First-principles data

LAK + Landauer transport run on fcc Cu(111)–C40 NbSi2(0001) contact, listed from the bottom up, matched at 4:1 surface cells, strained by up to 2.7%, each crystal's close-packed rows turned from the last one's by 28° (remark: the same calculation in r2SCAN missed its lab check on sharp joins of pure metals; an idealized interface) finished: specific resistance (resistance × area) = 5.19 fΩ m², average electron reflection coefficient, incident from the bottom Cu = 87.5 %, average reflection probability of electrons arriving from the overlying NbSi2 = 58.2 %, areal Landauer conductance = 0.1404 ×10¹⁵ S/m²
r²SCAN + Landauer transport run on Σ19 (116)[1-10] symmetric tilt grain boundary in bcc V (remark: this method missed its lab check; may be that of a magnetically ordered state, which other functionals don't give; may not be converged; its magnetic state is unsure) finished: specific resistance (resistance × area) = 1.64 fΩ m², average electron reflection coefficient = 68.0 %, areal Landauer conductance = 0.4141 ×10¹⁵ S/m²